[r2SCAN on HSE06 geometries] wurtzite AlN [P63mc], Y on Al's site next to a vacancy of N, charge 0, spin 1/2, about Cs symmetry, nucleus: N with 4 Al at 1.87 to 1.89 Å, 4.18 Å from the atom with the most spin, mean of 2 alike: ¹⁴N nuclear quadrupole coupling constant = -0.07 MHz, N↑ − N↓ in the atom's Voronoi cell = 0.021 electrons
[r2SCAN on HSE06 geometries] wurtzite GaN [No. 186], Al–B complex (Al_Ga–B_Ga), charge +1, spin 1/2, about Cs symmetry, nucleus: N with 4 Ga at 1.95 Å, 2.98 Å from the atom with the most spin, mean of 2 alike: ¹⁴N nuclear quadrupole coupling constant = 0.21 MHz, N↑ − N↓ in the atom's Voronoi cell = 0.048 electrons
[r2SCAN on HSE06 geometries] BN [F-43m], C on B's site next to a vacancy of B, charge +1, spin 3/2, about Cs symmetry, nucleus: N with 3 B at 1.52 to 1.53 Å, 2.81 Å from the atom with the most spin, mean of 2 alike: ¹⁴N nuclear quadrupole coupling constant = 2.34 MHz, N↑ − N↓ in the atom's Voronoi cell = 0.636 electrons